Calculated properties

With r2SCAN, we obtain for samarium disilicate (P21/c) an elastic tensor component C46 of 16.4 GPa.

Calculations on CeLa3O6 (R-3) with r²SCAN+U yield a ∂E_g/∂p of -15.0 meV/GPa, a calculated band gap volume deformation potential of 1.78 eV, a calculated slope of the minimum direct gap vs. ln(V/V_0) of 1.67 eV, a log-log slope of magnetic moment versus volume of 0.05 and a bulk modulus (K) of 119 GPa.

With r2SCAN, we obtain for brannerite-type cadmium metavanadate an average Bader charge of Cd of 1.46 e, an average Bader charge of V of 2.33 e and an average Bader charge of O of -1.02 e.

Calculations on CrGaMn2O6 (P1) with r²SCAN+U yield an effective hole mass 20° away from the [01−1] direction of 3.0 m_e, an effective mass of holes at 14° to the bc-plane normal of 14 m_e and a m_h at 18° to [001] of 16 m_e.

With r2SCAN, we obtain for Zr5NiSn3 (P63/mcm) a D(E_F) with spin-orbit interaction of 0.89 per eV per atom.

With r²SCAN+rVV10, we obtain for C5H6O6U (P21/c) a U 6d electron count per atom (filled states) of 1.7, a DOS-weighted average of E − E_VBM over occupied U 6d states of -3.16 eV, a U 5f electron count per atom (filled states) of 2.6, a DOS-weighted average of E − E_VBM over occupied U 5f states of -1.25 eV, a H 1s electron count per atom (filled states) of 0.7 and a DOS-weighted average of E − E_VBM over occupied H 1s states of -3.45 eV.

With r2SCAN, we obtain for CeAsOSe2 (P21/m) a Ce atomic magnetic moment μ(Ce) of 0.77 μB.

With r2SCAN, we obtain for Sr2PdAgN (P4/mmm) a ρ × λ (worst axis) of 41.2 ×10⁻¹⁶ Ω m².

With r2SCAN, we obtain for Al4Pt4Ba3 (Cmcm) an elastic tensor component C11 of 94.1 GPa, an elastic tensor component C12 of 49.2 GPa, an elastic tensor component C13 of 58.2 GPa, an elastic tensor component C22 of 108 GPa, an elastic tensor component C23 of 42.1 GPa and an elastic tensor component C33 of 85.1 GPa.

Calculations on Co2CuAl3 (P4/mmm) with r2SCAN (remark: With all its spins parallel, the crystal lies 6.1 meV per spin above this order in r2SCAN, which is far less than in the model. So its spins don't follow the model, and none of these values can be relied on) yield an average cobalt spin moment with its induced spin polarisation included of 0.51 μB.

With r2SCAN, we obtain for half-Heusler PtMgSb (F-43m) an interband imaginary permittivity ε″ at 3 eV of 7.3 and an interband imaginary permittivity ε″ at 5 eV of 9.0.

Calculations on Al2MgBa2 (C2/m) with r2SCAN yield an E_form of -0.17 eV per atom.

Calculations on ZrCrSr2O6 (I4/m) with r²SCAN+U yield a m* of holes parallel to the (001) plane of 6.5 m_e and a hole effective mass along [001] of 3.2 m_e.

With r2SCAN, we obtain for InAuPt2 (P4/mmm) an interband imaginary permittivity ε″ at 0.5 eV of 11, an interband imaginary permittivity ε″ at 0.75 eV of 28, an interband imaginary permittivity ε″ at 1 eV of 60, an interband imaginary permittivity ε″ at 1.25 eV of 62, an interband imaginary permittivity ε″ at 1.5 eV of 47 and an interband imaginary permittivity ε″ at 2 eV of 24.

With r²SCAN+U, we obtain for NaTiP2O7 (P21/c) an E_form of -2.73 eV per atom.

With r2SCAN, we obtain for PuCs2O2F4 (C2/m) a Pu atomic magnetic moment μ(Pu) of 1.66 μB and an O atomic magnetic moment μ(O) of -0.10 μB.

With r2SCAN, we obtain for Sc11Mg9Ni4 (Cmmm) an average Bader charge of Sc of 1.12 e and an average Bader charge of Ni of -2.94 e.

Calculations on AlMgLa (P63/mmc) with r2SCAN yield a spectral reflectance R(λ) at 450 nm of 66 %, a spectral reflectance R(λ) at 550 nm of 63 %, a spectral reflectance R(λ) at 633 nm of 58 % and a spectral reflectance R(λ) at 650 nm of 57 %.

Calculations on K5BiO5 (C2) with r²SCAN shifted to the HSE06 gap yield a calculated E_onset − E_g of 0.42 eV, an optical absorption edge at 10 μm⁻¹ (direct transitions only) of 3.38 eV, an optical absorption coefficient for vertical transitions at a wavelength of 589 nm of 0.00 per μm and an ideal PCE at 0.5 μm absorber thickness (direct transitions only) of 5.2 %.

With r2SCAN, we obtain for ScCrC2 (P63/mmc) an average chromium spin moment with its induced spin polarisation included of 1.2 μB.

Calculations on C10H12ClNO3 (P21) with r²SCAN+rVV10 yield an elastic tensor component C44 of 9.3 GPa, an elastic tensor component C55 of 14.5 GPa, an elastic tensor component C66 of 6.1 GPa, an elastic tensor component C15 of 5.5 GPa, an elastic tensor component C25 of -1.7 GPa and an elastic tensor component C35 of 10.9 GPa.

With HSE06, we obtain for sodium gallate (R-3m) a calculated band gap of 5.03 eV.

Calculations on Cu2Na2Se3 (C2/m) with r2SCAN yield an average Bader volume of Na of 9.4 Å^3, an average Bader volume of Cu of 14.0 Å^3 and an average Bader volume of Se of 32.5 Å^3.

Calculations on pyrochlore Ta2Sn2O7 with r2SCAN yield an electron DOS mass m_de of 1.9 m_e, a N_C (300 K) of 6.8e+19 cm^-3, a gap to the next-higher conduction band of 0.00 eV, a hole effective mass m_p* of 6.7 m_e, a DOS effective mass m*_DOS (holes) of 14 m_e and an effective density of states in the valence band at 300 K of 1.3e+21 cm^-3.